At the DFT-HSE06 level, a C dangling bond (backed by three Si) near the interface of nitrided SiO2 on 4H-SiC(11-20) (0.8 Å into the 4H-SiC from interface 1) (remark: one site in one model; this method missed its lab check) shows an isotropic C-13 HFC of the atom with the most spin, q = 0 of 98.2 MHz.